Computed values

Within r²SCAN+rVV10, InMoTe2Br (Pca21, orthorhombic) is found to have an E_form of -0.5 eV per atom.
The (110) facet of chalcopyrite magnesium silicon arsenide was studied in r²SCAN+rVV10, where its surface energy per unit area equals 0.8 J/m^2.
Within DFT-r2SCAN, Sc2Ta2C3N (I4/mmm) is found to have a net magnetic moment μ of 0.0 Bohr magnetons per atom.
Within Boltzmann equation in the hybrid HSE06, Cu2Nb4O11 (P21) (temperature: 300) is found to have a directionally averaged HSE06 κL at 300 K of 2.39 W m⁻¹ K⁻¹, a smallest principal value of the HSE06 BTE lattice thermal conductivity tensor at 300 K of 2.12 W m⁻¹ K⁻¹, a ratio of κL along the most conductive direction to that along the least conductive at 300 K (Boltzmann transport, HSE06) of 1.30, an average frequency-normalised phonon broadening at 300 K at the HSE06 level of 2.8 % and a relative coherence contribution to the lattice thermal conductivity at 300 K (BTE, HSE06) of 31.23 %.